Simulation summary

DFT (r2SCAN) predicts that tetragonal Ti8GaN4 [I4/m] has a G of 74 GPa and a Young's modulus of elasticity of 196 GPa.
DFT (r2SCAN) predicts that KNa2MnGa2O6(OH)4 [P1] has a G of 15 GPa and a Young's modulus of elasticity of 38 GPa.